{"formula": "LaNbSi3 (11-20) surface", "sg": "P6_3/mmc", "case": "thickness t = 6.2 Å", "xc": "DFT (PBEsol)", "vacuum work function [eV]": 4.47}
{"formula": "HfZrS2Se2", "sg": "P2/m", "xc": "r2SCAN+D3(BJ)", "calculated largest eigenvalue gap in the neighborhood of the Fermi level [eV]": 0.788, "calculated highest occupied to lowest unoccupied eigenvalue gap [eV]": 0.788}